| compound | space group | system | functional | result |
|---|---|---|---|---|
| HfSSe | P3m1 | pressurized to 1.5 GPa | PET-OMAD-S+D3(BJ) (machine-learned potential) | volume per atom 20.7 Å3/atom |
| Li$_{2}$MgSnSe$_{4}$ | I$\bar{4}$ | - | SevenNet-l3i5 (machine-learned potential) | E$_{f}$ -0.95 eV/atom |
| CuAgIn$_{2}$Se$_{2}$Te$_{2}$ | P1 | shear strain of +1.5% between the [010] and [100] directions | TPSSh | calculated energy band gap 0.62 eV |
| HfTiAu2 | P4mm | - | DFT-PBEsol | electronic density of states near the Fermi level (within about 0.2 eV) 0.515 states/eV per atom; mean magnitude of the group velocity on the Fermi surface 4.385 10⁵ m/s |
| YScZn$_{2}$ | Fm$\bar{3}$m | - | DFT-r2SCAN | calculated energy band gap 0.00 eV |
| LaNi$_{2}$Al$_{3}$ | P6/mmm | - | LDA (VWN) | electronic density of states near the Fermi level (within about 0.2 eV) 0.659 states/eV per atom |
| TiNb$_{2}$Al$_{9}$ | Fmmm | pressurized to 10 GPa | DFT (LDA) | volume per atom 14.3 Å3/atom |
| Zr$_{2}$SiGeO$_{8}$ | I$\bar{4}$m2 | - | DFT-r2SCAN | frequency of the lowest Γ-point optical mode (negative values denote imaginary frequencies) 122.6 1/cm; mean electronic dielectric constant ε$_{∞}$ 4.013; zero-frequency electronic refractive index (directional average) 2.003; signed birefringence (n$_{ε}$ − n$_{ω}$) 0.070 |
| C49-TiSi$_{2}$ | - | - | DFT-HSE06 | electronic density of states near the Fermi level (within about 0.2 eV) 0.194 states/eV per atom |
| InAl$_{5}$As$_{4}$P$_{2}$ | P3m1 | - | mTASK | CBM effective mass 0.38 m_0 |
| Cd2Mg5O7 | R3m | - | DFT-r2SCAN | elastic stiffness constant C$_{13}$ 75.42 GPa; elastic stiffness constant C$_{33}$ 236.1 GPa; elastic stiffness constant C$_{44}$ 27.30 GPa; Poisson's ratio ν$_{H}$ in the Hill approximation 0.358; polycrystalline longitudinal sound velocity 6.285 km/s; S-wave velocity of the polycrystalline material 2.952 km/s |
| CaAgSeI | R$\bar{3}$m | - | HSE06+D3 | frequency of the lowest Γ-point optical mode (negative values denote imaginary frequencies) 28.85 1/cm |